Computed values

## PtCo4Ir (P-3m1)
GGA-PBEsol results
DOS within ~0.2 eV of E_F: 1.083 states/eV per atom
spin polarization near the Fermi level: -35.34 %
maximum local spin moment: 1.811 μB

## (100) AlAg2Co3 surface (C2/m), 8.1 Å thin film
GGA-PBEsol results
DOS within ~0.2 eV of E_F: 1.026 states/eV per atom
spin polarization near the Fermi level: -66.14 %
maximum local spin moment: 1.679 μB

## (001) Co4LaB4 surface (P4_2/n), 7.5 Å thin film
HISS results
DOS within ~0.2 eV of E_F: 0.230 states/eV per atom

## (0001) Ni3Co3V surface (P6_3/m), 10.0 Å thin film
GGA-PBEsol results
remark: doubtful
DOS within ~0.2 eV of E_F: 0.996 states/eV per atom
spin polarization near the Fermi level: -40.70 %
maximum local spin moment: 1.542 μB

## (10-11) Ni6W7 surface (R-3m), 8.1 Å thin film
HSE results
DOS within ~0.2 eV of E_F: 0.595 states/eV per atom

## SrMgZnGe2 (I-4m2), (100) surface, 10.9 Å film
r²SCAN+SOC results
DOS within ~0.2 eV of E_F: 0.366 states/eV per atom

## ZrCu2Ga (Fm-3m), (110) surface, 4.3 Å film
r²SCAN+SOC results
DOS within ~0.2 eV of E_F: 0.768 states/eV per atom

## Mg2Pd2Ga3, (001) film, about 12 Å thick (on the ordered crystal's own axes), with In for the outermost Ga
LDA results
DOS within ~0.2 eV of E_F: 0.463 states/eV per atom